DFT results

formula; symmetry; functional; median photon energy of the optical transitions [eV]
RbICl6; R-3m; HSE06; 5.554
FrLi3S2 (francium lithium sulfide); P-3m1; HSE06+BSE; 4.692